{"compound": "In4GaAsSb4", "space_group": "Imm2", "system": "(100) face, 9.0 Å film", "method": "HISS", "CBM depth below vacuum [eV]": 3.85}
{"compound": "rubidium hexabromotellurate(IV)", "space_group": "I4/m", "system": "(101) face, 6.2 Å film", "method": "PBEsol", "CBM depth below vacuum [eV]": 3.92}